{"formula": "Y2IrAg", "sg": "P4/mmm", "xc": "r2SCAN meta-GGA", "intraband plasma frequency [eV]": 5.61, "root-mean-square Fermi velocity [×10⁵ m/s]": 6.67, "λ × ρ_0 [×10⁻¹⁶ Ω m²]": 10.9, "lowest free-carrier plasma energy [eV]": 5.50, "ħω_p (max) [eV]": 5.67, "ρλ product along the best axis [×10⁻¹⁶ Ω m²]": 10.6}
{"formula": "NiPtGe2", "sg": "Pmc21", "xc": "r2SCAN meta-GGA", "principal EFG component V_zz at the Ni site [×10²¹ V/m²]": -1.65, "Ni-site field-gradient asymmetry parameter": 0.80, "modulus of the nickel nuclear quadrupole coupling e²Qq/h [MHz]": 6.46, "highest NQR transition frequency for Ni [MHz]": 3.56}